Compound & Symmetry & System & Theory & Proportion of lattice thermal conductivity due to interband phonon tunnelling at 300 K (Boltzmann transport, machine-learned interatomic potential) [%] & MLIP-BTE ratio of four-phonon to total scattering for heat-conducting modes at T = 300 K [%] & Phonon mean-free-path at a normalised accumulated thermal conductivity of 0.5 at 300 K (Peierls–Boltzmann equation, ML interatomic potential) [nm] & aa component of the lattice thermal conductivity tensor at 300 K (phonon Boltzmann equation, ML interatomic potential) [W/m·K] & MLIP-BTE κl ∥ b at 300 K [W/m·K] & c-axis κ_lat at 300 K from Boltzmann transport with a machine-learned force field [W/m·K] \\
\hline
CuBe2BS4 & I-42m & temperature: 300 & Boltzmann equation in PET-MAD, on a structure that the potential relaxed and DFT didn't & 1.09 & 7.7 & 187.5 & 18.85 & 18.85 & 18.80 \\
CsVN2 & Fd-3m, No. 227 & temperature: 300 & Boltzmann equation in PET-MAD, on a structure that the potential relaxed and DFT didn't & 22.94 & 24.0 & 3.3 & 5.51 & 5.51 & 5.51 \\
TlGa5Te8 & P2, No. 3 & temperature: 300 & Boltzmann equation in PET-MAD, on a structure that the potential relaxed and DFT didn't & 20.78 & 16.5 & 4.7 & 0.81 & 0.80 & 0.14 \\
LiBSe2 & P-4m2 & temperature: 300, grain: 20 & Boltzmann equation in PET-MAD, on a structure that the potential relaxed and DFT didn't & 0.00 & 6.0 & 80.5 & 45.90 & 45.90 & 16.98 \\
CdSiSb2 & I-42d, No. 122 & temperature: 300 & Boltzmann equation in PET-MAD, on a structure that the potential relaxed and DFT didn't & 1.00 & 16.0 & 211.8 & 8.07 & 8.07 & 7.48 \\
Cs2K2CuCdSnAs & Pmma, No. 51 & temperature: 300 & Boltzmann equation in PET-MAD, on a structure that the potential relaxed and DFT didn't & 25.23 & 14.3 & 5.3 & 0.62 & 0.49 & 0.39 \\
Ag2MgSnTe4 & I-42m, No. 121 & temperature: 300 & Boltzmann equation in PET-MAD, on a structure that the potential relaxed and DFT didn't & 5.07 & 27.5 & 60.8 & 1.60 & 1.60 & 1.40 \\
Rb4Pb3Ge & P-43n & temperature: 300 & Boltzmann equation in PET-MAD, on a structure that the potential relaxed and DFT didn't & 37.13 & 9.7 & 26.9 & 0.21 & 0.21 & 0.21 \\